{"formula": "ordered Ga₀.₅Al₀.₅Sb", "sg": "P4̄m2", "xc": "r²SCAN+rVV10", "Sb 5p orbital occupancy per atom": 3.5, "centroid of the occupied Sb 5p PDOS (E_VBM = 0) [eV]": -2.78}
{"formula": "ordered Ba₂.₅Sr₀.₅Mg₂", "sg": "P4/mmm", "xc": "r²SCAN", "Ba 5p orbital occupancy per atom": 6.0, "Ba 5p-band center vs. E_F (occupied states) [eV]": -14.33}
{"formula": "La3Ni2Si3", "sg": "Cmcm", "xc": "r²SCAN", "La 5d orbital occupancy per atom": 2.2, "La 5d-band center vs. E_F (occupied states) [eV]": -2.29, "La 4f orbital occupancy per atom": 0.2, "La 4f-band center vs. E_F (occupied states) [eV]": -1.45, "Ni 3d orbital occupancy per atom": 8.9, "Ni 3d-band center vs. E_F (occupied states) [eV]": -1.82}
{"formula": "Mg₆RhIn", "sg": "R3̄m", "xc": "r²SCAN", "Rh 4d orbital occupancy per atom": 9.0, "Rh 4d-band center vs. E_F (occupied states) [eV]": -1.99, "In 5s orbital occupancy per atom": 1.7, "In 5s-band center vs. E_F (occupied states) [eV]": -5.89, "In 5p orbital occupancy per atom": 3.9, "In 5p-band center vs. E_F (occupied states) [eV]": -2.64}
{"formula": "MnRhPdIn", "sg": "I-4m2", "xc": "r²SCAN", "Mn 3d orbital occupancy per atom": 5.4, "Mn 3d-band center vs. E_F (occupied states) [eV]": -3.34, "Rh 4d orbital occupancy per atom": 8.5, "Rh 4d-band center vs. E_F (occupied states) [eV]": -2.38, "Pd 4d orbital occupancy per atom": 9.3, "Pd 4d-band center vs. E_F (occupied states) [eV]": -3.54}
{"formula": "CoIrGa₂", "sg": "Fm3̄m", "xc": "r²SCAN", "Co 3d orbital occupancy per atom": 7.9, "Co 3d-band center vs. E_F (occupied states) [eV]": -1.88, "Ir 5d orbital occupancy per atom": 8.1, "Ir 5d-band center vs. E_F (occupied states) [eV]": -3.30, "Ga 4s orbital occupancy per atom": 1.0, "Ga 4s-band center vs. E_F (occupied states) [eV]": -8.14}
{"formula": "Sc2Ir5Ge", "sg": "Pbam", "xc": "r²SCAN", "Sc 3d orbital occupancy per atom": 1.9, "Sc 3d-band center vs. E_F (occupied states) [eV]": -2.82, "Ir 5d orbital occupancy per atom": 8.0, "Ir 5d-band center vs. E_F (occupied states) [eV]": -2.84, "Ge 4s orbital occupancy per atom": 1.4, "Ge 4s-band center vs. E_F (occupied states) [eV]": -9.69}
{"formula": "Ca₃AlGe₂", "sg": "Pnma", "xc": "r²SCAN", "Al 3p orbital occupancy per atom": 2.5, "Al 3p-band center vs. E_F (occupied states) [eV]": -3.24, "Ge 4s orbital occupancy per atom": 1.5, "Ge 4s-band center vs. E_F (occupied states) [eV]": -8.22, "Ge 4p orbital occupancy per atom": 3.9, "Ge 4p-band center vs. E_F (occupied states) [eV]": -1.93}
{"formula": "LaFeSi₂", "sg": "Pnma", "xc": "r²SCAN", "Si 3p orbital occupancy per atom": 2.9, "Si 3p-band center vs. E_F (occupied states) [eV]": -3.32}
{"formula": "Ba5Sr2Au", "sg": "Cmc21", "xc": "r²SCAN", "Ba 5p orbital occupancy per atom": 6.0, "Ba 5p-band center vs. E_F (occupied states) [eV]": -14.67, "Au 5d orbital occupancy per atom": 9.9, "Au 5d-band center vs. E_F (occupied states) [eV]": -4.42}
{"formula": "Mg2SnO4", "sg": "P4122", "xc": "r²SCAN", "Sn 5s orbital occupancy per atom": 0.7, "centroid of the occupied Sn 5s PDOS (E_VBM = 0) [eV]": -5.68, "Sn 5p orbital occupancy per atom": 0.9, "centroid of the occupied Sn 5p PDOS (E_VBM = 0) [eV]": -3.26, "O 2p orbital occupancy per atom": 5.3, "centroid of the occupied O 2p PDOS (E_VBM = 0) [eV]": -1.65}
{"formula": "CeAuSn", "sg": "P6₃/mmc", "xc": "r²SCAN", "Sn 5s orbital occupancy per atom": 1.4, "Sn 5s-band center vs. E_F (occupied states) [eV]": -7.77, "Sn 5p orbital occupancy per atom": 3.2, "Sn 5p-band center vs. E_F (occupied states) [eV]": -2.43}
{"formula": "KGdCoO₃", "sg": "Cmcm", "xc": "r²SCAN+U", "K 3p orbital occupancy per atom": 6.0, "centroid of the occupied K 3p PDOS (E_VBM = 0) [eV]": -13.53, "Gd 5d orbital occupancy per atom": 1.3, "centroid of the occupied Gd 5d PDOS (E_VBM = 0) [eV]": -3.31, "Gd 4f orbital occupancy per atom": 7.1, "centroid of the occupied Gd 4f PDOS (E_VBM = 0) [eV]": -3.08}
{"formula": "Sr₂Ni₄SnSb₃", "sg": "P4̄m2", "xc": "r²SCAN", "Ni 3d orbital occupancy per atom": 9.0, "Ni 3d-band center vs. E_F (occupied states) [eV]": -1.75, "Sn 5s orbital occupancy per atom": 1.6, "Sn 5s-band center vs. E_F (occupied states) [eV]": -7.54, "Sn 5p orbital occupancy per atom": 3.1, "Sn 5p-band center vs. E_F (occupied states) [eV]": -3.17}
{"formula": "Cu₂VBr₆", "sg": "C2/c", "xc": "r²SCAN+U+rVV10", "Cu 3d orbital occupancy per atom": 9.6, "Cu 3d-band center vs. E_F (occupied states) [eV]": -1.87, "V 3d orbital occupancy per atom": 3.5, "V 3d-band center vs. E_F (occupied states) [eV]": -2.33, "Br 4p orbital occupancy per atom": 5.4, "Br 4p-band center vs. E_F (occupied states) [eV]": -2.92}
{"formula": "HoBe₁₃", "sg": "Fm3̄c", "xc": "r²SCAN", "Ho 5d orbital occupancy per atom": 2.0, "Ho 5d-band center vs. E_F (occupied states) [eV]": -2.56}
{"formula": "SrZnGa₂", "sg": "Pnma", "xc": "r²SCAN", "Zn 3d orbital occupancy per atom": 10, "Zn 3d-band center vs. E_F (occupied states) [eV]": -7.29, "Ga 4s orbital occupancy per atom": 1.3, "Ga 4s-band center vs. E_F (occupied states) [eV]": -6.28, "Ga 4p orbital occupancy per atom": 2.8, "Ga 4p-band center vs. E_F (occupied states) [eV]": -2.29}
{"formula": "Rb₃Sc(OH)₆", "sg": "R3̄c", "xc": "r²SCAN", "H 1s orbital occupancy per atom": 0.3, "centroid of the occupied H 1s PDOS (E_VBM = 0) [eV]": -4.47}
{"formula": "Cu₂Au₂Ge", "sg": "C2/m", "xc": "r²SCAN", "Ge 4p orbital occupancy per atom": 3.2, "Ge 4p-band center vs. E_F (occupied states) [eV]": -4.45}
{"formula": "V₃Co₅", "sg": "Cmmm", "xc": "r²SCAN", "V 3d orbital occupancy per atom": 4.0, "V 3d-band center vs. E_F (occupied states) [eV]": -2.13, "Co 3d orbital occupancy per atom": 7.7, "Co 3d-band center vs. E_F (occupied states) [eV]": -2.80}
{"formula": "Y₂Pd₃Al", "sg": "P6₃/mmc", "xc": "r²SCAN", "Y 4d orbital occupancy per atom": 2.0, "Y 4d-band center vs. E_F (occupied states) [eV]": -2.47, "Pd 4d orbital occupancy per atom": 9.3, "Pd 4d-band center vs. E_F (occupied states) [eV]": -3.55, "Al 3p orbital occupancy per atom": 2.3, "Al 3p-band center vs. E_F (occupied states) [eV]": -2.87}
{"formula": "La₂FeCo₃", "sg": "Cm", "xc": "r²SCAN", "Co 3d orbital occupancy per atom": 7.8, "Co 3d-band center vs. E_F (occupied states) [eV]": -2.02}
{"formula": "Ba₅Pd₂AlO₁₁", "sg": "Pnma", "xc": "r²SCAN", "Ba 5p orbital occupancy per atom": 5.9, "Ba 5p-band center vs. E_F (occupied states) [eV]": -10.91, "Pd 4d orbital occupancy per atom": 7.8, "Pd 4d-band center vs. E_F (occupied states) [eV]": -4.11, "Al 3p orbital occupancy per atom": 0.8, "Al 3p-band center vs. E_F (occupied states) [eV]": -3.06}
{"formula": "KCeP₄O₁₂", "sg": "P2₁/c", "xc": "r²SCAN+U", "K 3p orbital occupancy per atom": 6.0, "centroid of the occupied K 3p PDOS (E_VBM = 0) [eV]": -13.11, "Ce 5d orbital occupancy per atom": 1.0, "centroid of the occupied Ce 5d PDOS (E_VBM = 0) [eV]": -6.14, "Ce 4f orbital occupancy per atom": 1.2, "centroid of the occupied Ce 4f PDOS (E_VBM = 0) [eV]": -0.21}